r²SCAN predicts that half-Heusler SnPtMg has an electronic DOS in a window of about ±0.4 eV centered on the Fermi energy of 0.408 states/eV per atom.

BEEF-vdW gives substitutional Co on the Ni site in NiCa4 in R-3m (substitution level 1/7) an electronic DOS in a window of about ±0.4 eV centered on the Fermi energy of 0.768 states/eV per atom.

BEEF-vdW predicts that Ge7SiC4 in P3m1 has an electronic DOS in a window of about ±0.4 eV centered on the Fermi energy of 0.183 states/eV per atom.

rMS-RPBEl predicts that the neutral C self-interstitial in Hf4GeC2S in P-6m2 (cell size N_atoms = 32) has an electronic DOS in a window of about ±0.4 eV centered on the Fermi energy of 0.247 states/eV per atom.